monoclinic C8H5NO (P21/c) was studied in r2SCAN+rVV10, where its formation energy equals -0.02 eV/atom. tetragonal Cs2RbPdF6 (I4/mmm) was studied in DFT (r2SCAN), where its formation energy equals -2.47 eV/atom. Within r2SCAN+rVV10, tetragonal Cs3Tl2I2Br5 (I4/mmm) is found to have a formation energy of -1.33 eV/atom. Within r2SCAN+rVV10, monoclinic Rb2K3US6 (C2/m) is found to have a formation energy of -1.37 eV/atom. Within DFT (r2SCAN), tetragonal LaPd4In8 (I4/mmm) is found to have a formation energy of -0.54 eV/atom. tetragonal Fr4Ca3Cl10 (I4/mmm) was studied in r2SCAN+rVV10, where its formation energy equals -2.62 eV/atom. Within DFT (r2SCAN), hexagonal La7Y2 (P-62m) is found to have a formation energy of 0.04 eV/atom. tetragonal NdS2 (P4/nmm) was studied in DFT (r2SCAN), where its formation energy equals -1.93 eV/atom. In the lab, NdS2 (phase not stated) shows a formation enthalpy of -138.8 kcal/mol (298 K).